Calculated properties

orthorhombic TiMoNi₆ (No. 25); r²SCAN; ħω_p (intraband, unscreened): 3.22 eV; unscreened plasma energy (minimum over polarisation directions): 2.64 eV; lowest plasmon frequency: 9.91 eV; solar absorptance α_s (opaque): 37 %; daylight transmission at 10 nm thickness: 11 %; energy width ΔE of the hyperbolic window: 0.00 eV
NaAg2HCl4 (Fmm2); r2SCAN with spin–orbit coupling; electronic band gap at the r2SCAN+SOC level: 1.73 eV
orthorhombic YNi₄In (No. 65); r²SCAN; CIE L*: 82; redness (a*): 1; CIELAB b*: 6; metric chroma C*_ab: 6
orthorhombic PrIrGe₂ (No. 71); r²SCAN; cell volume per atom: 20.1 A^3/atom
Ba2SmReO6 (Fm-3m); r²SCAN; real part of the dielectric constant at a wavelength of 633 nm: 2.7; imaginary permittivity ε″ at 633 nm: 0.06
orthorhombic Zr₄ZnGa₃ (No. 25); r²SCAN; Drude plasma frequency: 3.76 eV; v_F,rms: 4.12 ×10⁵ m/s; bulk resistivity × electron mean free path: 14.7 ×10⁻¹⁶ Ω m²; minimum plasma energy ħω_p: 2.75 eV; highest plasma frequency ω_p in any direction: 5.11 eV; ρλ product along the best axis: 7.79 ×10⁻¹⁶ Ω m²
monoclinic C₁₈H₈N₅S₂ (No. 11); r2SCAN+rVV10; average Bader volume of C: 9.8 Å³; average Bader volume of H: 6.0 Å³; average Bader volume of N: 19.9 Å³; average Bader volume of S: 20.8 Å³
Na3Bi3USe8 (R-3m); r2SCAN+rVV10; principal EFG component V_zz at the Na site: -0.104 ×10²¹ V/m²; sodium electric field gradient (EFG) asymmetry parameter: 0.90; magnitude of the Na quadrupole coupling constant: 0.262 MHz; highest zero-field quadrupole resonance frequency of the Na nuclei: 0.148 MHz; principal EFG component V_zz at the Bi site: -6.11 ×10²¹ V/m²; bismuth electric field gradient (EFG) asymmetry parameter: 0.94